Simulation summary

r2SCAN+U+rVV10 gives Rb2MnBr4 in P2_1/m, No. 11 a volume per atom of 35.3 A^3/atom. r²SCAN gives Ba3Zn3In8 in Immm, No. 71 a formation energy of -0.38 eV/atom. r²SCAN gives Rb2Na(O2)4 in C2/m a relative change in magnetic moment per unit volumetric strain, (dM/M)/(dV/V) of 0.02 and a K of 21.8 GPa. r²SCAN gives SrNiNpS3 in Cmcm, No. 63 an unsigned quadrupole coupling constant (QCC) of Ni of 9.31 MHz and a highest Ni NQR frequency of 4.66 MHz.